DFT results

Task: estimate the GGA-PBE result for hexagonal Na3P [P63/mmc, No. 194].
Answer: calculated smallest direct gap 0.417 eV